Compound	Symmetry	System	Method	Remark	Energy of formation [eV/atom]	measured
trigonal WRuN<sub>2</sub>	P3m1, trigonal	-	SCAN	doubtful: it includes the strain energy of another functional's geometry	0.16	-
rhombohedral Cd<sub>2</sub>SeTe	R-3m, rhombohedral	-	GGA-PBEsol	-	-0.35	-
orthorhombic In<sub>3</sub>Ga<sub>2</sub>Sb<sub>3</sub>As<sub>2</sub>	Imm2, orthorhombic	-	GGA-PBE	-	-0.16	-
body-centered tetragonal zinc oxide	-	-	PBE+D3(BJ)	-	-1.41	ZnO (wurtzite, P63mc): formation enthalpy -83.17 kcal/mol
orthorhombic FeMnPdNi	Pmmm, orthorhombic	-	MACE-MPA-0 (machine-learned potential)	-	-0.04	-
cubic rubidium hexaiodoplatinate	-	-	GGA-PBEsol	-	-0.99	-
trigonal In<sub>2</sub>PSb	P3m1, trigonal	-	PBE+D3	doubtful: it includes the strain energy of another functional's geometry	-0.13	-
tetragonal CdSnSTe	P4/mmm, tetragonal	-	PET-OMat-S (machine-learned potential)	-	-0.28	-
CaSn<sub>3</sub>O<sub>4</sub>	-	two-dimensional structure	SevenNet-l3i5 (machine-learned potential)	doubtful: it relaxed to a cell whose proportions differ from the given one's by over 8%	-1.62	-
monoclinic Mg<sub>2</sub>FeNbO<sub>6</sub>	P2<sub>1</sub>/m, monoclinic	-	PBE+U	-	-2.67	-
ScTiPt2	Amm2	-	GGA-PBEsol	-	-1.00	-
trigonal Bi<sub>5</sub>AsSe<sub>3</sub>Te<sub>3</sub>	P3m1, trigonal	-	PET-OMat-S (machine-learned potential)	doubtful: it includes the strain energy of another functional's geometry	-0.15	-
trigonal Cu<sub>2</sub>GaAlO<sub>4</sub>	P-3m1, trigonal	-	SevenNet-0+D3(BJ) (machine-learned potential)	-	-1.75	-
hexagonal CuCo<sub>2</sub>Ni	P-6m2, hexagonal	-	r²SCAN	doubtful: it includes the strain energy of another functional's geometry	0.07	-
triclinic K<sub>2</sub>Fe<sub>3</sub>Ge<sub>5</sub>O<sub>14</sub>	P-1, triclinic	-	PBE+U	-	-2.00	-
orthorhombic CuInSn	Amm2, orthorhombic	-	GGA-PBEsol	-	0.06	-